Computed values

Compound	Space group	Case	Theory	Remark	Result
NbSi2	P6222	Co migration by the vacancy mechanism, on Nb's site, paired with a vacancy of Nb	optB86b-vdW on r²SCAN geometries	not checked against measurements; an upper bound; activation energies built on it missed their lab check	energy barrier for migration parallel to [001] 4.51 eV; upper bound on the 3D migration barrier 4.62 eV; E_saddle,max (solute hops) − E_min (solute–vacancy pair) 3.21 eV
diffusion of the pair of substitutional Al and a vacancy on Si sites along the (211) twin boundary in C11b MoSi2	-	-	r²SCAN	not checked against measurements	migration activation energy E_a,m parallel to [1-20] 1.69 eV; migration activation energy E_a,m parallel to [21-5] 1.69 eV; minimum migration barrier over directions, relative to the bulk value 1.09 eV
B2Zr	P6/mmm, no. 191	vacancy-mediated migration of Cr, replacing zirconium, with a zirconium-site vacancy as its partner	optB86b-vdW on r²SCAN geometries	not checked against measurements; activation energies built on it missed their lab check	activation energy for migration within the (001) plane 5.23 eV; upper bound on the 3D migration barrier 8.08 eV; E_saddle,max (solute hops) − E_min (solute–vacancy pair) 3.65 eV
wurtzite BeO	-	diffusion of interstitial K, path: the lowest for long-range travel within one plane, charge +1	r²SCAN	not checked against measurements	migration barrier E_m 1.14 eV; pressure derivative of the migration barrier, dE_m/dP 0.2 Å3; biaxial strain sensitivity of the activation energy for migration, (001) plane, tension positive 240 meV/%; min. dE_m/dε over orientations (uniaxial stress ∥ [100], tensile ε > 0) 82 meV/%; (∂E_m/∂ε)_max over orientations, uniaxial stress along [100], tension positive 108 meV/%
NV	P-6m2, no. 187	diffusion of interstitial Be	PBEsol on r²SCAN geometries	not checked against measurements	3D migration barrier 5.11 eV; solution energy at the highest saddle point, relative to bulk Be 7.07 eV
CaF2	Fm-3m	Ni migration by the interstitial mechanism, path: the lowest for long-range travel, charge +2	PBEsol	not checked against measurements	migration barrier E_m 2.06 eV
Nb4N3	I4/mmm	Cr migration by the interstitial mechanism	r²SCAN	not checked against measurements	3D migration barrier 2.45 eV; solution energy at the highest saddle point, relative to bulk Cr 7.82 eV
IrO2	P42/mnm	Mn migration by the interstitial mechanism	PBEsol on r²SCAN geometries	not checked against measurements	energy barrier for migration parallel to [001] 0.34 eV; 3D migration barrier 1.95 eV; solution energy at the highest saddle point, relative to bulk Mn 2.10 eV
rhombohedral LaAlO3	R-3c	Ge migration by the interstitial mechanism, path: the lowest for long-range travel along one line, charge +4	HSE06	not checked against measurements	migration barrier E_m 1.49 eV
Nb	-	vacancy-mediated Sn diffusion on the Nb sublattice, path: the lowest for long-range travel	RPBE	an unconfirmed saddle	migration barrier E_m 0.72 eV
Ni2Si	Pnma, no. 62	vacancy-mediated migration of Al, substitutional on the Ni site, paired with a Ni vacancy, b < a < c setting	r²SCAN	not checked against measurements; activation energies built on it missed their lab check	energy barrier for migration parallel to [100] 1.38 eV; upper bound on the 3D migration barrier 1.62 eV; E_saddle,max (solute hops) − E_min (solute–vacancy pair) 1.17 eV
diffusion of the pair of substitutional As and a vacancy on Si sites in bulk MnP-type NiSi	-	-	r²SCAN	not checked against measurements	migration activation energy 1.49 eV
B2Nb	P6/mmm, no. 191	vacancy-mediated migration of Ag, replacing niobium, with a niobium-site vacancy as its partner	r²SCAN	not checked against measurements; the ideal crystal is unstable in this method; an upper bound; activation energies built on it missed their lab check	activation energy for migration within the (001) plane 5.46 eV; upper bound on the 3D migration barrier 7.98 eV; E_saddle,max (solute hops) − E_min (solute–vacancy pair) 0.33 eV
diffusion of the interstitial H along the Σ5 (210)[001] symmetric tilt grain boundary in CsCl-type RuAl	-	-	RPBE	not checked against measurements	migration activation energy E_a,m parallel to [001] 0.26 eV; migration activation energy E_a,m parallel to [1-20] 0.69 eV; minimum migration barrier over directions, relative to the bulk value 0.07 eV; migration barrier in the easiest direction minus the bulk's, plus the segregation energy -0.33 eV
N5Ta4	I4/m, no. 87	diffusion of interstitial Zn	RPBE on r²SCAN geometries	not checked against measurements	energy barrier for migration parallel to [001] 4.76 eV; upper bound on the 3D migration barrier 4.84 eV; solution energy at the highest saddle point, relative to bulk Zn 7.35 eV
CTa2	P-3m1, no. 164	diffusion of interstitial vanadium	optB86b-vdW on r²SCAN geometries	not checked against measurements	activation energy for migration within the (001) plane 2.79 eV; upper bound on the 3D migration barrier 4.11 eV; solution energy at the highest saddle point, relative to bulk V 8.17 eV
Ta	Im-3m	Rh migration by the vacancy mechanism, on Ta's site, paired with a vacancy of Ta	r²SCAN	not checked against measurements	3D migration barrier 1.82 eV; E_saddle,max (solute hops) − E_min (solute–vacancy pair) 1.82 eV; solute–vacancy binding energy (positive = attractive) 0.31 eV
NNb	P-6m2, no. 187	vacancy-mediated migration of In, replacing niobium, with a niobium-site vacancy as its partner	optB86b-vdW on r²SCAN geometries	not checked against measurements; activation energies built on it missed their lab check	activation energy for migration within the (001) plane 3.08 eV; upper bound on the 3D migration barrier 3.34 eV; E_saddle,max (solute hops) − E_min (solute–vacancy pair) 1.35 eV
N3Ta4	I4/mmm, no. 139	diffusion of interstitial Cr, rock-salt (B1) derivative with ordered vacancies	optB86b-vdW on r²SCAN geometries	not checked against measurements; a lower path may be missing	3D migration barrier 2.46 eV; solution energy at the highest saddle point, relative to bulk Cr 8.16 eV
diffusion of the pair of substitutional Ta and a vacancy on Ti sites along the (011) twin boundary in C54 TiSi2	-	cell setting with a < b < c	RPBE	not checked against measurements; a path might leave an antisite behind	migration activation energy E_a,m parallel to [100] 4.59 eV; minimum migration barrier over directions, relative to the bulk value -0.77 eV; migration barrier in the easiest direction minus the bulk's, plus the segregation energy -1.08 eV
cubic Sc2O3	Ia-3	Zn migration by the interstitial mechanism, path: the lowest for long-range travel, charge +2	r²SCAN	not checked against measurements	migration barrier E_m 0.76 eV; pressure derivative of the migration barrier, dE_m/dP 5.3 Å3; dE_m/dε for in-plane biaxial strain, (001) plane (ε > 0 in tension, min. over orientations) -98 meV/%; strain derivative of the migration barrier for biaxial strain in the (001) plane (tensile positive), maximum over orientations -38 meV/%; min. dE_m/dε over orientations (uniaxial stress ∥ [110], tensile ε > 0) -82 meV/%; (∂E_m/∂ε)_max over orientations, uniaxial stress along [110], tension positive 39 meV/%
TaB2	P6/mmm	Na migration by the vacancy mechanism, on Ta's site, paired with a vacancy of Ta	optB86b-vdW on r²SCAN geometries	not checked against measurements; a structure wasn't relaxed in its final electronic state; activation energies built on it missed their lab check	activation energy for migration within the (001) plane 6.55 eV; upper bound on the 3D migration barrier 8.67 eV; E_saddle,max (solute hops) − E_min (solute–vacancy pair) 3.34 eV
diffusion of the N vacancy along the Σ5 (210)[001] symmetric tilt grain boundary in rock-salt TiN	-	-	RPBE	not checked against measurements	migration activation energy E_a,m parallel to [001] 2.33 eV; migration activation energy E_a,m parallel to [1-20] 2.60 eV; minimum migration barrier over directions, relative to the bulk value -1.00 eV; migration barrier in the easiest direction minus the bulk's, plus the segregation energy -1.00 eV
MoC	P-6m2	Mg migration by the interstitial mechanism	RPBE on r²SCAN geometries	not checked against measurements	activation energy for migration within the (001) plane 1.33 eV; upper bound on the 3D migration barrier 3.45 eV; solution energy at the highest saddle point, relative to bulk Mg 9.37 eV
O4SiZr	I41/amd, no. 141	diffusion of interstitial Ru, path: the lowest for long-range travel, charge +1	r²SCAN	a change of spin could lower the barrier; not checked against measurements	migration barrier E_m 1.33 eV
NTa2	P-31m, no. 162	vacancy-mediated migration of Rh, replacing tantalum, with a tantalum-site vacancy as its partner	RPBE on r²SCAN geometries	not checked against measurements; activation energies built on it missed their lab check	activation energy for migration within the (001) plane 3.09 eV; upper bound on the 3D migration barrier 3.62 eV; E_saddle,max (solute hops) − E_min (solute–vacancy pair) 1.57 eV
diffusion of the pair of substitutional Cl and a vacancy on Al sites in bulk L12 Al3Sc	-	-	PBEsol	not checked against measurements	migration activation energy 1.51 eV
NTa	P-6m2, no. 187	diffusion of interstitial Pd	r²SCAN	not checked against measurements	activation energy for migration within the (001) plane 2.36 eV; upper bound on the 3D migration barrier 3.66 eV; solution energy at the highest saddle point, relative to bulk Pd 14.50 eV; true interstitial energy above the ground-state configuration on a host lattice site 0.25 eV; migration barrier for purely interstitial diffusion, without occupying a host lattice site 2.98 eV
cubic Y2O3	Ia-3	Cl migration by the interstitial mechanism, path: the lowest for long-range travel, charge +1	HSE06	not checked against measurements	migration barrier E_m 1.63 eV
OsAl	Pm-3m	Ru migration by the vacancy mechanism, on Al's site, paired with a vacancy of Al	r²SCAN	not checked against measurements; an upper bound; activation energies built on it missed their lab check	3D migration barrier 4.49 eV; E_saddle,max (solute hops) − E_min (solute–vacancy pair) 2.11 eV
substitutional W–V_Al pair diffusion along the Σ3 (112)[1-10] symmetric tilt grain boundary in CsCl-type IrAl	-	-	r²SCAN	not checked against measurements; may depend on the cell's width; a path might leave an antisite behind; not relaxed in its magnetic state	migration activation energy E_a,m parallel to [11-1] 4.14 eV
W	Pm-3n, no. 223	vacancy-mediated migration of Os, replacing tungsten, with a tungsten-site vacancy as its partner	optB86b-vdW on r²SCAN geometries	not checked against measurements	3D migration barrier 3.35 eV; E_saddle,max (solute hops) − E_min (solute–vacancy pair) 3.35 eV; solute–vacancy binding energy (positive = attractive) 0.20 eV